{"formula": "RbZn2BO3Br2", "sg": "R32", "case": "Hg_Zn center, on 1 of 8 sublattice sites", "xc": "GGA-PBEsol", "substitutional energy [eV]": 2.43}
{"formula": "Ba2CaNbO6", "sg": "C2/m", "case": "(010) surface plane, film 8.9 angstroms in thickness", "xc": "r²SCAN", "D(E) averaged from about 0.2 eV below to about 0.2 eV above EF [states/eV per atom]": 0.976}
{"formula": "Hf2S3", "sg": "C2/m", "xc": "HSE03", "D(E) averaged from about 0.2 eV below to about 0.2 eV above EF [states/eV per atom]": 0.361}
{"formula": "In5Al2P7", "sg": "P1", "case": "Ge substituting for In (site 2 of 5), 1 in 10", "xc": "TM", "calculated largest Eg near the Fermi energy [eV]": 1.136, "calculated highest occupied to lowest unoccupied eigenvalue gap [eV]": 0.000}
{"formula": "BaCaPdAg", "sg": "C2", "xc": "r²SCAN", "D(E) averaged from about 0.4 eV below to about 0.4 eV above EF [states/eV per atom]": 0.468, "isotropic shear modulus μ (Hill approximation) [GPa]": 15.50, "isotropic Young's modulus in the Voigt–Reuss–Hill (VRH) scheme [GPa]": 40.50, "VRH Poisson's ratio": 0.307, "longitudinal acoustic velocity (polycrystalline average) [km/s]": 3.155, "aggregate shear-wave velocity VS [km/s]": 1.666}
{"formula": "Cd3Zn3S4Se2", "sg": "C2", "case": "(100) surface, 12.1 Å film", "xc": "PET-OMAD-S (machine-learned potential)", "E_surf [J/m²]": 0.38}
{"formula": "WCo2Ni", "sg": "I-4m2", "case": "(100) surface plane, film 7.1 angstroms in thickness", "xc": "HSE", "calculated VBM–CBM gap [eV]": 0.00}
{"formula": "InSbSnS", "sg": "R3m", "case": "(11-20) surface, 9.5 Å film", "xc": "GGA-PBEsol", "calculated VBM–CBM gap [eV]": 0.72}
{"formula": "VNi2Al3", "sg": "P4/mmm", "xc": "optB86b-vdW", "D(E) averaged from about 0.2 eV below to about 0.2 eV above EF [states/eV per atom]": 0.453}
{"formula": "PdAu7Ag4", "sg": "P-1", "case": "neutral Va_Au center (site 2 of 4), 24 atoms per supercell, pure elements as reference", "xc": "PET-MAD-S 1.6 (machine-learned potential)", "ΔEf [eV]": 0.83}
{"formula": "TaMo3Se6Te2", "sg": "P1", "case": "neutral Mo vacancy (site 3 of 3), 24-atom cell, from the pure elements", "xc": "HSE", "remark": "doubtful: it includes the strain energy of another functional's geometry", "ΔEf [eV]": 4.53}
{"formula": "Co2Pd2Ni5", "case": "(100) film, about 10 Å thick (on the ordered crystal's own axes), with Fe for the outermost Co", "xc": "r²SCAN", "D(E) averaged from about 0.2 eV below to about 0.2 eV above EF [states/eV per atom]": 0.890, "spin polarization near the Fermi level [%]": -67.44, "maximum spin magnetic moment on a single atom [Bohr magnetons]": 3.358}
{"formula": "ScRh4Ga3", "sg": "Pmmm", "case": "neutral Rh_Ga center (next to 4 Ga, 8 Rh and 2 Sc), 32 atoms per supercell, pure elements as reference", "xc": "GGA-PBEsol", "ΔEf [eV]": 1.69}
{"formula": "Hf2NiC", "sg": "Cmcm", "case": "(001) surface plane, film 10.1 angstroms in thickness", "xc": "GGA-PBEsol", "D(E) averaged from about 0.2 eV below to about 0.2 eV above EF [states/eV per atom]": 0.642}
{"formula": "PtCo2Ni2Al5", "sg": "Cm", "xc": "GGA-PBEsol", "total magnetic moment per atom [μ_B/atom]": 0.05}
{"formula": "Ca4BiTe2I", "sg": "I4/mmm", "case": "neutral I-on-Ca antisite (next to 2 Bi, 2 I and 2 Te), 32-atom cell, from the pure elements", "xc": "GGA-PBEsol", "remark": "doubtful", "ΔEf [eV]": 3.09}
{"formula": "potassium hexafluoroarsenate(V)", "sg": "C2/m", "xc": "r²SCAN", "me* [m₀]": 0.88}
{"formula": "MoMnAs", "sg": "F-43m", "case": "(110) surface, 5.9 Å film", "xc": "r²SCAN+rVV10", "remark": "doubtful", "maximum spin magnetic moment on a single atom [Bohr magnetons]": 3.233}
{"formula": "PdAu2Zn2", "sg": "R-3m", "case": "(10-11) surface plane, film 10.8 angstroms in thickness", "xc": "GGA-PBEsol", "E_surf [J/m²]": 1.40}
{"formula": "InAl3PAs3", "sg": "P3m1", "case": "neutral Va_Al center (site 1 of 3), 32-site supercell", "xc": "DD-RSH-CAM", "remark": "doubtful: the moment doesn't fit the electron count, so bands are partly filled on this k-mesh", "calculated largest Eg near the Fermi energy [eV]": 0.873, "calculated highest occupied to lowest unoccupied eigenvalue gap [eV]": 0.000, "total spin moment per cell [Bohr magnetons]": 2, "maximum spin magnetic moment on a single atom [Bohr magnetons]": 0.253}
{"formula": "2H-stannic sulfide", "case": "Cr_Sn center, on 1 of 9 sublattice sites", "xc": "EV93", "remark": "doubtful", "total spin moment per cell [Bohr magnetons]": 2.073}
{"formula": "yttrium titanium oxysulfide", "sg": "I4/mmm", "case": "(101) surface plane, film 3.7 angstroms in thickness", "xc": "HSE", "mean NN distance [angstrom]": 2.062, "slab thickness d between the centres of the outermost atoms [angstrom]": 3.038, "min. internuclear distance [angstrom]": 1.734}
{"formula": "MgB", "sg": "R-3m", "case": "(11-20) surface plane, film 6.2 angstroms in thickness", "xc": "vdW-DF3-opt1", "remark": "doubtful", "D(E) averaged from about 0.2 eV below to about 0.2 eV above EF [states/eV per atom]": 0.348}
{"formula": "LiBa4Ta3O12", "sg": "Im-3m", "case": "neutral Va_Ta center, 40 atoms per supercell, pure elements as reference", "xc": "GGA-PBEsol", "ΔEf [eV]": 16.67}
{"formula": "La2Pd2Sn", "sg": "P4/mbm", "case": "(100) surface plane, film 7.8 angstroms in thickness", "xc": "r²SCAN", "E_surf [J/m²]": 1.13}
{"formula": "Hf3AlN2", "sg": "P63/mmc", "xc": "r²SCAN", "D(E) averaged from about 0.4 eV below to about 0.4 eV above EF [states/eV per atom]": 0.338}
{"formula": "RuPdO4", "sg": "Cmmm", "case": "(100) surface plane, film 9.5 angstroms in thickness", "xc": "GGA-PBEsol", "D(E) averaged from about 0.2 eV below to about 0.2 eV above EF [states/eV per atom]": 0.652}
{"formula": "BaW4O12", "sg": "Im-3m", "case": "Sn_W center, on 1 of 8 sublattice sites", "xc": "rev-vdW-DF2", "remark": "doubtful: it includes the strain energy of another functional's geometry", "substitutional energy [eV]": 2.77}
{"formula": "Ba2Pd4Zn3Ga", "sg": "P-4m2", "xc": "r²SCAN", "unit-cell edge length a [angstrom]": 4.500, "lattice constant c [angstrom]": 10.39}
{"formula": "kappa-Zr9Mo4O3", "xc": "HSE", "D(E) averaged from about 0.4 eV below to about 0.4 eV above EF [states/eV per atom]": 0.478, "isotropic shear modulus μ (Hill approximation) [GPa]": 80.15, "isotropic Young's modulus in the Voigt–Reuss–Hill (VRH) scheme [GPa]": 208.2, "stiffness matrix element C11 [GPa]": 272.1, "stiffness matrix element C12 [GPa]": 114.6, "stiffness matrix element C13 [GPa]": 116.5}
{"formula": "dinickel boride", "sg": "Pnma", "case": "(010) surface plane, film 9.6 angstroms in thickness", "xc": "optB86b-vdW", "remark": "doubtful: it includes the strain energy of another functional's geometry", "E_surf [J/m²]": 2.63}
{"formula": "ordered Cd0.75Hg0.25S", "sg": "P1", "case": "Bi_S center (site 8 of 8), on 1 of 16 sublattice sites", "xc": "DFT-LDA", "remark": "doubtful", "total spin moment per cell [Bohr magnetons]": 0.200, "maximum spin magnetic moment on a single atom [Bohr magnetons]": 0.084}